{"formula": "a Si vacancy near the interface of SiO2 on the polar faces of 4H-SiC", "case": "5.8 Å into the 4H-SiC from interface 1, the Si face, (0001), of 4H-SiC against SiO2, at a site bonded to 4 C", "xc": "DFT-HSE06", "remark": "one site in one model; the defect moves or rebonds away from this site; this method missed its lab check", "vertical +1-to-0 level measured from the valence band maximum of 4H-SiC [eV]": 2.49, "structural relaxation energy after vertical charging, q = +1 to q = 0 [eV]": 0.52, "vertical 0-to-+1 level measured from the valence band maximum of 4H-SiC [eV]": 1.45, "structural relaxation energy after vertical charging, q = 0 to q = +1 [eV]": 0.52, "mass-weighted distortion ΔQ (+1/0) [amu^½ Å]": 1.8}